Computed values

Crystal; System; Functional; Remark; Result
β-gallium sesquioxide; strontium replacing gallium, charge 0, spin 1/2, on the Ga site with 6 O at a mean 2.00 Å, about C1 symmetry, nucleus: O with 2 Ga at 1.90 to 2.09 Å and 1 Sr at 2.39 Å, with the most spin; r²SCAN on HSE06 geometries; a lower, rearranged state exists; "¹⁷O CQ -8.76 MHz; site spin magnetisation (Voronoi-cell integration) 0.585 electrons"
reaction Ru(Cp)* → Ru(cyclo[CCHCHCHCH])* + H* on Ru(0001) precovered with 3.9 O per nm²; surface cell area 1.02 nm²; r²SCAN+rVV10//rev-vdW-DF2; "the same calculation in rev-vdW-DF2 missed its lab check on clean surfaces' barriers; an adsorbate's ring lies on the surface, and has nearly left its metal"; reverse activation energy relative to the separately adsorbed products 0.39 eV